harmonic transition-state theory on RPBE//rev-vdW-DF2 gives the reaction Ti(CH3NCH2)(N(CH3)2)* → Ti(N(CH3)2)* + CH3NCH2* on Si-terminated C54-TiSi2(111) a log10 k<sub>f</sub>(200 °C) in s⁻¹ of 5.8, a log10 k<sub>f</sub>(300 °C) in s⁻¹ of 7.0, a log10 k<sub>f</sub>(400 °C) in s⁻¹ of 7.8 and a log₁₀(k_−1/s⁻¹), reverse step, per site with θ = 1 for each reacting adsorbate, T = 300 °C of 3.5. harmonic transition-state theory on rev-vdW-DF2 predicts that the reaction Ir(MeCp)(chd)* → Ir(chd)* + (MeCp)* on Ir(211) (chd: 1,3-cyclohexadiene) (remark: this method missed its lab check on barriers) has a log10 k<sub>f</sub>(200 °C) in s⁻¹ of 3.9, a log10 k<sub>f</sub>(300 °C) in s⁻¹ of 5.5, a log10 k<sub>f</sub>(400 °C) in s⁻¹ of 6.6, a log₁₀(k_−1/s⁻¹), reverse step, per site with θ = 1 for each reacting adsorbate, T = 300 °C of -6.6 and a log10 of the reactive sticking probability at 300 °C of 0.0. harmonic transition-state theory on RPBE//rev-vdW-DF2 predicts that the reaction Ru(Me-amd)2(CO)2* + O* → Ru(Me-amd)(CO)2* + CH3NC(CH3)(O)NCH3* on Ru(0001) (Me-amd: N,N'-dimethylacetamidinate) (remark: only an estimate, as no saddle converged) has a log10 of the forward rate constant in s⁻¹ at 200 °C, per site at unit coverages of 2.0, a log10 of the forward rate constant in s⁻¹ at 300 °C, per site at unit coverages of 4.1, a log10 of the forward rate constant in s⁻¹ at 400 °C, per site at unit coverages of 5.5 and a log₁₀(k_−1/s⁻¹), reverse step, per site with θ = 1 for each reacting adsorbate, T = 300 °C of 5.8. harmonic transition-state theory on optB88-vdW//rev-vdW-DF2 predicts that the adsorbed-state dissociation Al(N(CH<sub>3</sub>)<sub>2</sub>)F<sub>2</sub>* → AlF<sub>2</sub>* + N(CH<sub>3</sub>)<sub>2</sub>* on NiAl(110) terminated by both Al and Ni (remark: the same calculation in rev-vdW-DF2 missed its lab check on barriers) has a log10 k<sub>f</sub>(200 °C) in s⁻¹ of 3.4, a log10 k<sub>f</sub>(300 °C) in s⁻¹ of 5.2, a log10 k<sub>f</sub>(400 °C) in s⁻¹ of 6.5, a log₁₀(k_−1/s⁻¹), reverse step, per site with θ = 1 for each reacting adsorbate, T = 300 °C of 11.8 and a log10 of the reactive sticking probability at 300 °C of 0.0. harmonic transition-state theory on r2SCAN+rVV10//rev-vdW-DF2 predicts that Ta(NH<sub>3</sub>)Cl<sub>3</sub>* → Ta(HCl)(NH<sub>2</sub>)Cl<sub>2</sub>* on the N-terminated ε-TaN(10-11) surface (remark: the same calculation in rev-vdW-DF2 missed its lab check on barriers) has a log10 k<sub>f</sub>(200 °C) in s⁻¹ of -10.4, a log10 k<sub>f</sub>(300 °C) in s⁻¹ of -6.5, a log10 k<sub>f</sub>(400 °C) in s⁻¹ of -3.7 and a log10(k<sub>rev</sub>/s⁻¹) at 300 °C of 6.0. harmonic transition-state theory on optB88-vdW//rev-vdW-DF2 predicts that the reaction cyclo[C(CH3)CH2CH2CH2CH2]* → cyclo[C(CH3)CH2CH2CH2CH]* + H* on Rh(211) (remark: the same calculation in rev-vdW-DF2 missed its lab check on barriers) has a log10 k<sub>f</sub>(200 °C) in s⁻¹ of 13.0, a log10 k<sub>f</sub>(300 °C) in s⁻¹ of 13.1, a log10 k<sub>f</sub>(400 °C) in s⁻¹ of 13.1 and a log₁₀(k_−1/s⁻¹), reverse step, per site with θ = 1 for each reacting adsorbate, T = 300 °C of 6.5. harmonic transition-state theory on rev-vdW-DF2 gives the reaction Ti(CH3CH(CH3)O)2* → Ti(CH3CH(CH3)O)(CH3C(CH3)O)* + H* on Al-terminated Al3Ti(110) (remark: this method missed its lab check on barriers; the barrier may be too low, as DFT didn't follow the whole path) a log10 k<sub>f</sub>(200 °C) in s⁻¹ of 4.0, a log10 k<sub>f</sub>(300 °C) in s⁻¹ of 5.4 and a log10 k<sub>f</sub>(400 °C) in s⁻¹ of 6.4. harmonic transition-state theory on r2SCAN+rVV10//rev-vdW-DF2 gives the reaction CH2NH* → CHNH* + H* on Al/Sc-terminated Al3Sc(111) (remark: the same calculation in rev-vdW-DF2 missed its lab check on barriers) a log10 k<sub>f</sub>(200 °C) in s⁻¹ of 6.5, a log10 k<sub>f</sub>(300 °C) in s⁻¹ of 7.6, a log10 k<sub>f</sub>(400 °C) in s⁻¹ of 8.4, a log₁₀(k_−1/s⁻¹), reverse step, per site with θ = 1 for each reacting adsorbate, T = 300 °C of 8.0 and a log10 of the reactive sticking probability at 300 °C of 0.0.